PET-MAD corrected by r2SCAN predicts that rock-salt NaF (space group Fm-3m) has a specific latent heat of fusion of 779 kJ/kg and an absolute value of the relative volume change upon melting of 22 %.